Calculated properties

Within r2SCAN+rVV10, Ta<sub>3</sub>Te<sub>2</sub> (space group I4/mmm) is found to have an average partial charge on tantalum by Bader partitioning of 0.47 e and an average partial charge on tellurium by Bader partitioning of -0.70 e.

Y8GaGe3Te4 (space group R-3m) was studied in r2SCAN+rVV10, where its average partial charge on yttrium by Bader partitioning equals 1.71 e, its average partial charge on gallium by Bader partitioning equals -1.88 e, its average partial charge on germanium by Bader partitioning equals -2.07 e and its average partial charge on tellurium by Bader partitioning equals -1.39 e.

Rh<sub>2</sub>CuSn (space group P4/mmm) was studied in r2SCAN, where its average partial charge on rhodium by Bader partitioning equals -0.52 e, its average partial charge on copper by Bader partitioning equals 0.22 e and its average partial charge on tin by Bader partitioning equals 0.82 e.

TaFeCoZn (space group F-43m) was studied in r2SCAN, where its average partial charge on tantalum by Bader partitioning equals 0.96 e, its average partial charge on iron by Bader partitioning equals -0.37 e, its average partial charge on cobalt by Bader partitioning equals -0.56 e and its average partial charge on zinc by Bader partitioning equals -0.03 e.

Within r2SCAN, Nb<sub>6</sub>Mo<sub>5</sub>Mn (space group Immm) is found to have an average partial charge on niobium by Bader partitioning of 0.57 e, an average partial charge on molybdenum by Bader partitioning of -0.62 e and an average partial charge on manganese by Bader partitioning of -0.32 e.

Within r2SCAN+rVV10, Cs<sub>2</sub>NaYbI<sub>6</sub> (space group Fm-3m) is found to have an average partial charge on cesium by Bader partitioning of 0.86 e, an average partial charge on sodium by Bader partitioning of 0.86 e, an average partial charge on ytterbium by Bader partitioning of 1.78 e and an average partial charge on iodine by Bader partitioning of -0.73 e.

Within r2SCAN, Pd<sub>6</sub>CuZn (space group P4/mmm) is found to have an average partial charge on palladium by Bader partitioning of -0.15 e, an average partial charge on copper by Bader partitioning of 0.32 e and an average partial charge on zinc by Bader partitioning of 0.59 e.

Ta2Ni9Ag (space group P4/mmm) was studied in r2SCAN, where its average partial charge on tantalum by Bader partitioning equals 1.35 e, its average partial charge on nickel by Bader partitioning equals -0.28 e and its average partial charge on silver by Bader partitioning equals -0.17 e.

Cu<sub>2</sub>AuAsS<sub>4</sub> (space group I-42m) was studied in r2SCAN, where its average partial charge on copper by Bader partitioning equals 0.57 e, its average partial charge on gold by Bader partitioning equals 0.21 e, its average partial charge on arsenic by Bader partitioning equals 1.02 e and its average partial charge on sulfur by Bader partitioning equals -0.59 e.

Ag<sub>2</sub>TeSe<sub>2</sub>S (space group Cc) was studied in r2SCAN+rVV10, where its average partial charge on silver by Bader partitioning equals 0.39 e, its average partial charge on tellurium by Bader partitioning equals 0.94 e, its average partial charge on selenium by Bader partitioning equals -0.51 e and its average partial charge on sulfur by Bader partitioning equals -0.69 e.

Within r2SCAN, FeCuZn (space group I4mm) is found to have an average partial charge on iron by Bader partitioning of 0.20 e, an average partial charge on copper by Bader partitioning of -0.21 e and an average partial charge on zinc by Bader partitioning of 0.01 e.

Within r2SCAN+rVV10, Cs<sub>8</sub>As<sub>2</sub>Se (space group Immm) is found to have an average partial charge on cesium by Bader partitioning of 0.65 e, an average partial charge on arsenic by Bader partitioning of -1.86 e and an average partial charge on selenium by Bader partitioning of -1.48 e.

C6H6BBrO2 (space group P-1) was studied in r2SCAN+rVV10, where its average partial charge on carbon by Bader partitioning equals -0.14 e, its average partial charge on hydrogen by Bader partitioning equals 0.26 e, its average partial charge on boron by Bader partitioning equals 2.31 e, its average partial charge on oxygen by Bader partitioning equals -1.45 e and its average partial charge on bromine by Bader partitioning equals -0.12 e.

Within r2SCAN, SrAg<sub>2</sub>Au<sub>10</sub> (space group Fmmm) is found to have an average partial charge on strontium by Bader partitioning of 1.51 e, an average partial charge on silver by Bader partitioning of 0.17 e and an average partial charge on gold by Bader partitioning of -0.18 e.

Y<sub>2</sub>Cu (space group C2/m) was studied in r2SCAN, where its average partial charge on yttrium by Bader partitioning equals 0.94 e and its average partial charge on copper by Bader partitioning equals -1.88 e.

Within r2SCAN+rVV10, Rb<sub>2</sub>NaInI<sub>4</sub> (space group P2/m) is found to have an average partial charge on rubidium by Bader partitioning of 0.82 e, an average partial charge on sodium by Bader partitioning of 0.88 e, an average partial charge on indium by Bader partitioning of 0.63 e and an average partial charge on iodine by Bader partitioning of -0.78 e.

Within r2SCAN, Y4BS3 (space group Cmmm) is found to have an average partial charge on yttrium by Bader partitioning of 1.77 e, an average partial charge on boron by Bader partitioning of -2.38 e and an average partial charge on sulfur by Bader partitioning of -1.57 e.

Within r2SCAN, La2RhRuO8 (space group P-1) is found to have an average partial charge on lanthanum by Bader partitioning of 2.21 e, an average partial charge on rhodium by Bader partitioning of 1.72 e, an average partial charge on ruthenium by Bader partitioning of 2.18 e and an average partial charge on oxygen by Bader partitioning of -1.04 e.

Within r2SCAN, Ni10GaB3 (space group Fm-3m) is found to have an average partial charge on nickel by Bader partitioning of 0.04 e, an average partial charge on gallium by Bader partitioning of 0.53 e and an average partial charge on boron by Bader partitioning of -0.31 e.

Within r2SCAN+U, YNiO<sub>3</sub> (yttrium nickelate) (space group R-3c) is found to have an average partial charge on yttrium by Bader partitioning of 2.25 e, an average partial charge on nickel by Bader partitioning of 1.44 e and an average partial charge on oxygen by Bader partitioning of -1.23 e.

Within r2SCAN, Lu2Ta2O7Cl2 (space group C2/m) is found to have an average partial charge on lutetium by Bader partitioning of 2.24 e, an average partial charge on tantalum by Bader partitioning of 3.04 e, an average partial charge on oxygen by Bader partitioning of -1.29 e and an average partial charge on chlorine by Bader partitioning of -0.76 e.

NiV<sub>2</sub>Te<sub>5</sub> (space group Cmcm) was studied in r2SCAN+rVV10, where its average partial charge on nickel by Bader partitioning equals -0.10 e, its average partial charge on vanadium by Bader partitioning equals 1.14 e and its average partial charge on tellurium by Bader partitioning equals -0.44 e.

NaAg<sub>4</sub>F<sub>7</sub> (space group P1) was studied in r2SCAN, where its average partial charge on sodium by Bader partitioning equals 0.90 e, its average partial charge on silver by Bader partitioning equals 1.01 e and its average partial charge on fluorine by Bader partitioning equals -0.71 e.

U<sub>2</sub>PH<sub>2</sub>S (space group P-3m1) was studied in r2SCAN, where its average partial charge on uranium by Bader partitioning equals 1.87 e, its average partial charge on phosphorus by Bader partitioning equals -1.39 e, its average partial charge on hydrogen by Bader partitioning equals -0.56 e and its average partial charge on sulfur by Bader partitioning equals -1.24 e.

Ni10SnP3 (space group P-3m1) was studied in r2SCAN, where its average partial charge on nickel by Bader partitioning equals 0.07 e, its average partial charge on tin by Bader partitioning equals 0.52 e and its average partial charge on phosphorus by Bader partitioning equals -0.42 e.

Within r2SCAN, Ag<sub>7</sub>SeS<sub>2</sub>F<sub>2</sub> (space group Imm2) is found to have an average partial charge on silver by Bader partitioning of 0.46 e, an average partial charge on selenium by Bader partitioning of -0.47 e, an average partial charge on sulfur by Bader partitioning of -0.63 e and an average partial charge on fluorine by Bader partitioning of -0.76 e.

Sr<sub>2</sub>La<sub>4</sub>Bi<sub>3</sub>O<sub>2</sub> (space group I4/mmm) was studied in r2SCAN+rVV10, where its average partial charge on strontium by Bader partitioning equals 1.43 e, its average partial charge on lanthanum by Bader partitioning equals 1.39 e, its average partial charge on bismuth by Bader partitioning equals -1.83 e and its average partial charge on oxygen by Bader partitioning equals -1.45 e.

Nb<sub>3</sub>BAs (space group Cmcm) was studied in r2SCAN, where its average partial charge on niobium by Bader partitioning equals 1.01 e, its average partial charge on boron by Bader partitioning equals -1.63 e and its average partial charge on arsenic by Bader partitioning equals -1.41 e.

SrPt<sub>2</sub>SnSb (space group P4/nmm) was studied in r2SCAN, where its average partial charge on strontium by Bader partitioning equals 1.44 e, its average partial charge on platinum by Bader partitioning equals -1.16 e, its average partial charge on tin by Bader partitioning equals 0.53 e and its average partial charge on antimony by Bader partitioning equals 0.34 e.

Within r2SCAN+rVV10, Sc<sub>5</sub>Se<sub>8</sub> (space group C2/m) is found to have an average partial charge on scandium by Bader partitioning of 1.78 e and an average partial charge on selenium by Bader partitioning of -1.11 e.

CmSb<sub>3</sub>S<sub>6</sub> (space group P2<sub>1</sub>/m) was studied in r2SCAN+rVV10, where its mean net Bader charge per curium atom equals 1.85 e, its average partial charge on antimony by Bader partitioning equals 1.27 e and its average partial charge on sulfur by Bader partitioning equals -0.94 e.

SrPdPtSn<sub>2</sub> (space group P4/nmm) was studied in r2SCAN, where its average partial charge on strontium by Bader partitioning equals 1.44 e, its average partial charge on palladium by Bader partitioning equals -0.99 e, its average partial charge on platinum by Bader partitioning equals -1.06 e and its average partial charge on tin by Bader partitioning equals 0.31 e.